Computed values

| Crystal | Case | Functional | Remark | Mean ICOHP per Cl–Si bond, added Cl with 1 Si neighbours [eV] | ICOBI_avg (Cl–Si) for added Cl with 1 Cl–Si bonds |
|---|---|---|---|---|---|
| α-quartz SiO2(10-10) with 7.6 vicinal silanols per nm², after replacing 0.8 OH per nm² by Cl | 1.31 nm² cell | r2SCAN+rVV10 | from a provisional projection | -7.68 | 0.84 |